DFT results

α-cristobalite SiO2(101) with 4.9 single silanols per nm², band of the Si-O stretch of O bonded to Hf and Si (mixed with the Hf-O stretch of O bonded to Hf and Si; one mode per cell) at the reacting site after the step O-H* + HfCp2Cl2 → O-Hf(C5H5)2Cl* + HCl, 1.6 nm² cell
functional: DFT-PBEsol
remark: not checked against measurements; the product may have lower forms
IR intensity per cell from the dynamic dipole normal to the surface: 530 km/mol